Computed values

Compound	Space group	Case	Theory	Remark	Result
BiSbTe3	P2/m	Ti_Bi center, an ordered alloy	r²SCAN+rVV10 with HSE06 band edges	an unsure finite-size correction; spin-orbit coupling matters here, and is left out; less sure for a partly filled d or f shell; this method missed its lab check	transition level ε(0/+1) measured from the VBM 0.36 eV; donor ionization energy (0/+1) 0.25 eV
loss of one Cl atom from adsorbed SiCl3CH2CHCH2 to the Co/Si-terminated CoSi2(110) surface, leaving SiCl2CH2CHCH2* and Cl*	-	-	harmonic transition-state theory on optB88-vdW//rev-vdW-DF2	the same calculation in rev-vdW-DF2 missed its lab check on barriers	200 °C forward rate constant, log10(k/s⁻¹) 6.2; 300 °C forward rate constant, log10(k/s⁻¹) 7.2; 400 °C forward rate constant, log10(k/s⁻¹) 8.0; base-10 logarithm of the per-site reverse rate constant in s⁻¹ at 300 °C and unit coverages -0.6; log10 of the reactive sticking coefficient at 300 °C -0.1
the product complex of the gas-phase ligand exchange WO(CH3)3Cl + Al(CH3)3 → WO(CH3)4 + Al(CH3)2Cl	-	singlet	PW6B95-D3(BJ)//ωB97X-D3(BJ) (ωB97X-V for some structures)	not checked against measurements	ΔH_298 with respect to the isolated reactants -132.8 kJ/mol
amorphous oxide of Ga and Zn in the atomic ratio 1:2	-	Zn atom (bonded to 3 O; to 4 O without the defect; 3.94 Å from the defect) at an O vacancy (charge +2; the missing O was bonded to 3 Zn; nearest metals Zn at 2.1 Å, Zn at 2.7 Å, Zn at 2.7 Å, Ga at 3.2 Å and Zn at 3.3 Å)	LAK on r²SCAN geometries	such values missed their lab check; a learned potential made the glass; includes a lasting rearrangement of the glass	C_Q(⁶⁷Zn) 48.5 MHz
adsorbate-free Si(100) with buckled Si-Si dimers in a p(2×2) arrangement	-	Mg atom (in C5H5Mg; bonded to 5 C, and to 2 Si of the surface) of the adsorbed product of the step MgCp2 → Mg(C5H5)* + C5H5*, coverage 0.85 per nm²	r²SCAN ΔSCF on r²SCAN+rVV10 geometries	not checked against measurements; the product may have lower forms	core-level Mg 2p3/2 binding-energy shift relative to Mg bonded to 10 C in gaseous MgCp2 -1.48 eV; initial-state part of the Mg 2p3/2 shift (relative to Mg bonded to 10 C in gaseous MgCp2) 0.78 eV; final-state (screening) part of the Mg 2p3/2 shift (relative to Mg bonded to 10 C in gaseous MgCp2) -2.26 eV
Ta	Im-3m	La_Ta center	optB86b-vdW on r²SCAN geometries	not checked against measurements	dissolution energy of La, referenced to bulk La 2.25 eV
cubic diamond (C)	-	(S_C–H_i) defect complex, charge 0, spin 1/2, about Cs symmetry, nucleus: C with 4 C at 1.54 to 1.57 Å, 2.8 Å from the atom with the most spin	HSE06	-	¹³C hyperfine A-tensor eigenvalue closest to zero 17.3 MHz; middle principal component of the carbon-13 HFC tensor (ordered by magnitude) 18.3 MHz; ¹³C hyperfine principal value A_zz (largest in magnitude) 19.5 MHz; part of the ¹³C hyperfine constant a_iso due to core-electron spin polarization 0.98 MHz
F-precovered Ir(111) (11.6 F per nm²) with adsorbed CH2CH2I	-	1.03 nm² cell	rev-vdW-DF2	-	closest C(ads)–Ir(surf) contact 2.12 Å; closest I(ads)–Ir(surf) contact 2.68 Å; longest carbon-hydrogen bond length in the adsorbate 1.11 Å; C–C bond length in the adsorbate 1.49 Å; C–I bond distance in the adsorbate 2.25 Å
bare Ge(100), with buckled dimers (p(2×2))	-	band of the antisymmetric deformation of CH3 bonded to N (4 modes per cell) at the reacting site after the step SiMe3(NMe2) → SiMe3* + NMe2*, 1.3 nm² cell	r²SCAN+rVV10	not checked against measurements; the product may have lower forms	surface-normal component of the infrared intensity per cell 4.1 km/mol
amorphous oxide of In and Zn in the atomic ratio 1:2	-	In atom (with a share of the trapped electrons; neighbours O at 2.14, 2.16, 2.27 and 2.35 Å; nearest metal Zn at 2.67 Å; 1.74 Å from the defect) at an O vacancy (charge 0; the missing O was bonded to 2 In and 1 Zn; nearest metals Zn at 1.6 Å, In at 1.7 Å, In at 1.8 Å, In at 3.3 Å and Zn at 3.6 Å)	HSE06 on r²SCAN geometries	such values missed their lab check, which had only other elements; a learned potential made the glass	nuclear quadrupole interaction constant C_Q(¹¹⁵In) -201 MHz; EFG asymmetry parameter η 0.27
non-crystalline Al3O3N	-	reaction Al-O + HCl → Al-Cl + H-O of one molecule with one Al-O bond, at one 1.72 Å bond picked as typical, with the attacked Al bonded to 3 O and 1 N, and the leaving O to 3 Al at angles of 109° and 144° to the bond	r²SCAN+rVV10	this method missed its lab check on reaction energies; a learned potential made the glass; other bonds change too; the search is unsure in glasses with a metal; the molecule falls apart with no barrier; the attacked bond doesn't fully break	Δ_rE relative to the infinitely separated molecule and glass, negative if exoergic 2.70 eV
O vacancy with added N near the amorphous Al2O3/amorphous InGaZnO4 interface	-	1.6 Å into the amorphous InGaZnO4 from interface 2	HISS	one site in one model; includes a wider rearrangement of the stack; a lower structure may be missing; an unsure charge correction; not checked against measurements	E_bind of N (isolated-atom reference, positive = stable against loss of the atom), E_F at the amorphous InGaZnO4 VBM 10.34 eV; energy released on binding a free N atom, with the Fermi level at mid-gap of amorphous InGaZnO4 5.01 eV
YAG (Y3Al5O12)	Ia-3d	Ni_Y center	HSE06	this method missed its lab check on levels	zero-phonon line (ZPL) for electron capture at q = 0 4.99 eV; Franck–Condon relaxation energy on electron trapping by the 0 charge state 1.04 eV; mean phonon energy ħω for electron capture at q = 0 71 meV; lower limit on the Huang–Rhys factor for electron capture by a center of charge 0 14.6; classical electron capture barrier for charge state 0 3.76 eV; emission peak energy for radiative electron capture in charge state 0 3.95 eV
slab model of the orthorhombic Pca21 ZrO2 (101) surface (free-standing, 8 cation layers)	-	polar axis c, with 3 × (O added as a peroxide) on each face per 37 Å² cell	r²SCAN+rVV10	not checked against measurements; includes the effect of the field from its faces' net charge; the bare film is only metastable	energy to add oxygen from O2 to the adsorbate-free film as peroxide, per added atom (negative if downhill) 0.158 eV
missing O atom with added Cl near the SiO2/Si(001) interface (model 2)	-	0.8 Å into the Si from interface 1	r²SCAN	one site in one model; the passivant doesn't stay bonded at the defect; not checked against measurements	dissociation energy to release a free Cl atom with the Fermi level at the CBM of Si (positive if bound) 2.28 eV
rutile GeO2	-	Mn_Ge center, charge -1, spin 2, about D2h symmetry, nucleus: Mn with 6 O at 1.92 to 2.04 Å, part of the defect and with the most spin	HSE06	transition-metal guests' couplings missed their lab check; the orbital term is left out, and may be large	⁵⁵Mn isotropic hyperfine coupling constant -134 MHz; A_aniso(⁵⁵Mn) (A∥ = A_iso + 2A_aniso) 34.3 MHz
reaction Zn(C2H5)2(g) + 1/3 [CuI]3(g) → Cu(s) + Zn(C2H5)I(g) + 1/2 C2H4(g) + 1/2 C2H6(g)	-	-	optB88-vdW//rev-vdW-DF2	this method missed its lab check, putting depositions too far uphill	ΔE_rxn (electronic) -1.00 eV; reaction free energy ΔG(T = 200 °C, p_i = 1 bar for each gas) -1.40 eV; reaction free energy ΔG(T = 300 °C, p_i = 1 bar for each gas) -1.48 eV; reaction free energy ΔG(T = 400 °C, p_i = 1 bar for each gas) -1.55 eV
β-Si3N4(0001) with respective NH2 and NH surface densities of 6.0 and 6.0 nm⁻²	-	reaction N-H* + InCp → N-In* + CpH (first ligand exchange), 1.50 nm² cell	RPBE//r²SCAN+rVV10	r2SCAN+rVV10 missed its lab check on barriers	E_a (from the adsorbed state) 1.48 eV; ΔE‡ relative to separated reactants 1.72 eV; reverse barrier from the adsorbed products 0.45 eV; overall E_a (max. rise from any state to a later state, incl. desorption) 1.72 eV
the gas-phase dissociative electron attachment e⁻ + Nb(CF3)Cl4 → NbCl4 + CF3⁻	-	-	ωB97M-V//ωB97X-D3(BJ)	not checked against measurements	thermodynamic energy threshold E_thr at 0 K -0.43 eV
ordered In0.25Al0.75P	P-43m	Sn_P center, an ordered alloy	DD-RSH-CAM	a charge may not be stable; this method missed its lab check	transition level ε(+1/+2) measured from the VBM 0.25 eV; transition level ε(+1/+2) measured down from the CBM 2.29 eV
reaction I2* → 2 I* on Mo/Si-terminated tetragonal MoSi2(110)	-	-	optB88-vdW//rev-vdW-DF2	the same calculation in rev-vdW-DF2 missed its lab check; no saddle, as the path falls straight to the products; a reactant or product has no intact minimum	peak energy of the proposed reaction pathway with respect to the gaseous reactant -1.57 eV
TaSi2	P6222	Nb in solid solution, rich limits set by the pure elements or spontaneous vacancies, ignoring other compounds	optB86b-vdW on r²SCAN geometries	the same calculation in r2SCAN missed its lab check; this route is in doubt	activation energy for Ta-vacancy-mediated diffusion at equilibrium under Ta-rich conditions, referenced to the most stable site 8.46 eV; Si-rich equilibrium activation enthalpy of diffusion via V_Ta, with its most stable site as the zero of energy 7.10 eV
amorphous In-Ga-Zn-O (In:Ga:Zn = 2:3:1)	-	13 non-hydroxyl O atoms (those within 4 Å of the defect) at interstitial H (charge +1; as a hydroxyl; nearest metals Ga at 2.5 Å, Zn at 2.6 Å, Zn at 2.8 Å, In at 2.9 Å and In at 2.9 Å)	r²SCAN	not checked against measurements; a learned potential made the glass; without the cell's charged background, about 0.2 eV higher per unit of positive charge	average O 1s XPS binding-energy shift (initial-state approximation, referenced to the same atoms without the defect) 0.10 eV
PtSSe(S-Pt-Se)/GaS in AbbA BaC stacking, PtSSe on top and its atoms listed from the bottom	-	sites lettered from the bottom, anions in capitals, strained to a common lattice	r²SCAN+rVV10	not checked against measurements	VBM relative to the vacuum level above (at 0.23 of the way from Γ to K) -5.489 eV; contribution of layer 1 from the bottom to the valence band maximum 49 %; contribution of layer 2 from the bottom to the valence band maximum 51 %; conduction band edge at a fraction 0.75 of the path from Γ to K with respect to the vacuum level above the slab -4.151 eV; fraction of the CBM probability density in layer 1 from the bottom 1 %; fraction of the CBM probability density in layer 2 from the bottom 99 %
Langmuir–Hinshelwood step TiCl* + H* → Ti* + HCl* on the Si/Ti-terminated (0001) face of Ti5Si3	-	-	optB88-vdW//rev-vdW-DF2	this method puts whole depositions too far uphill; the program warned about an electronic state	reaction energy with each species adsorbed separately 3.32 eV
cubic BAs	F-43m	C on As's site next to Si on B's site, charge 0, C3v symmetry	PBEsol at r²SCAN's lattice	-	mean bond length d_C–B from the defect C to its 3 nearest B atoms (64-atom host supercell, 1×1×1 k-mesh) 1.706 Å; d(Si–C) at the defect (64-atom host supercell, 1 k-point) 1.914 Å
Ge-for-Ga substitution at a Ga dangling bond with three N back-bonds near the interface of SiO2 on polar Al0.25Ga0.75N surfaces	-	0.5 Å into the Al0.25Ga0.75N from interface 1, the metal face, (0001), of Al0.25Ga0.75N against SiO2	HSE06	one site in one model	total spin magnetic moment (q = -2) 0.00 Bohr magnetons; shortest interatomic distance from the Ge atom to a bonded neighbour, N, charge state -2 1.972 Å; IAO charge of the Ge atom, charge state -2 0.67 e
α-cristobalite SiO2(101) with 4.9 Cl per nm²	-	etch step (*O)2SiCl2 + HCl(g) → (*O)SiCl3 + *OH (HCl breaking the Si-O back bond; once the site has reacted with 1 HCl), 1.63 nm² cell	HSE06-D3(BJ)//r²SCAN+rVV10	not checked against measurements	pre-reaction adsorption energy (negative = favorable) -0.15 eV; energy of reaction (infinitely separated reactants to product) 0.93 eV; reaction energy ΔE at the best site identified (product minus isolated reactants) -0.01 eV
monoclinic HfO2	-	(C_O–Sn_Hf) defect complex, on the O site with 3 Hf neighbours at a mean 2.08 Å, net spin 1 μB at charge +3 and 0 μB at charge +2	HISS	it has rearranged away from the named sites; one charge is never the lowest (negative U); such barriers missed their lab check, and real ones can be far lower	classical electron capture barrier at charge +3 from the configuration coordinate diagram 1.01 eV; Marcus electron-capture barrier, q = +3 1.12 eV
GaEt3 adsorbed on bare MgO(100)	-	coverage 0.71 per nm², intact	rev-vdW-DF2//r²SCAN+rVV10	not checked against measurements	adsorption energy, defined as E(adsorbate/surface) − E(surface) − E(free adsorbate) -1.12 eV
amorphous In-Ga-Zn-O (In:Ga:Zn = 3:1:1)	-	In atom (bonded to 5 O; 3.17 Å from the defect) at an O vacancy holding one H (charge -1; as H on metal; the missing O was bonded to 3 In and 1 Ga; nearest metals Ga at 1.6 Å, In at 1.8 Å, In at 2.3 Å, In at 2.7 Å and In at 3.4 Å)	r²SCAN	such values missed their lab check, which had only other elements; a learned potential made the glass; metals trap two of the electrons, and in HSE06 such forms are almost never as stable as charge +1	nuclear quadrupole interaction constant C_Q(¹¹⁵In) 203 MHz; EFG asymmetry parameter η 0.77
reaction Ti(CH3)Cl3* + SiI3* → Ti(CH3)Cl2* + SiClI3* on Si-terminated C49-TiSi2(021) (axes a < c < b)	-	-	harmonic transition-state theory on RPBE//rev-vdW-DF2	an adsorbed state has a lower form, perhaps behind a barrier; the surface itself rearranges; an adsorbate has partly split; DFT didn't follow the whole path	log10 of the forward reaction rate per site in s⁻¹ at unit coverages and 200 °C 5.9; log10 of the forward reaction rate per site in s⁻¹ at unit coverages and 300 °C 7.0; log10 of the forward reaction rate per site in s⁻¹ at unit coverages and 400 °C 7.8